First-principles data

MnPd<sub>2</sub>Ga intermetallic (Fm-3m) by DFT-PBEsol -> volume 14 Å³/atom
CsK<sub>2</sub>AsO<sub>4</sub> (I-42m), ε_[110] = +1%, uniaxial by DFT-PBEsol -> theoretical smallest direct gap 3.508 eV
Sr<sub>2</sub>CaGa<sub>2</sub>As<sub>4</sub> (strontium calcium gallium arsenide) (C2/m), -1.2% (001) biaxial strain by DFT-r2SCAN -> volume 25 Å³/atom
SrCaAu<sub>2</sub>Ga<sub>2</sub> intermetallic (P-3m1) by DFT-PBEsol -> theoretical band gap 0.0 eV
BaAl<sub>2</sub>SnO<sub>6</sub> (barium aluminum tin oxide) (P4/mmm) by r2SCAN+rVV10 (remark: doubtful: it includes the strain energy of another functional's geometry) -> formation energy -2.6 eV/atom
Hf<sub>5</sub>Pt<sub>4</sub>Au intermetallic (P4/mmm) by DFT-PBEsol -> elastic constant C33 195.1 GPa, elastic constant C44 48.87 GPa, Poisson's ratio (Hill average) 0.430
Mg<sub>3</sub>In<sub>2</sub>O<sub>6</sub> (magnesium indium oxide) (R3m) by SevenNet-l3i5 (machine-learned potential) -> formation energy -2.1 eV/atom
Li<sub>2</sub>Al<sub>2</sub>SeS<sub>3</sub> (Amm2), P1-ordered, unlike-pair fraction 50% by optB88-vdW (remark: doubtful) -> hole mass (harmonic mean over directions) 1.390 m_e
ZrTaNb<sub>6</sub> intermetallic (Amm2), [001]–[010] shear strain: +1.2% by PBEsol+DMFT -> largest lasting moment of a d shell in the paramagnet 0.172 μB, largest instantaneous moment of a d shell 1.755 μB, mass enhancement of the quasiparticles 1.097
Ru<sub>5</sub>Ni<sub>2</sub>Sn<sub>4</sub> intermetallic (P3m1) by PET-OMat-S (machine-learned potential) (remark: without LO-TO splitting) -> highest zone-center phonon frequency 238 cm-1
BiAs<sub>3</sub>Se<sub>6</sub> (P2<sub>1</sub>/m), +1.5% (001) biaxial strain by PET-MAD-S 1.6 (machine-learned potential) -> volume 28 Å³/atom
Pd<sub>4</sub>Au<sub>5</sub> intermetallic (C2/m) by MS-PBEl -> formation energy -0.1 eV/atom